## ZrZn3 (P6_3/mmc)
r²SCAN results
V/N: 16.0 A^3/atom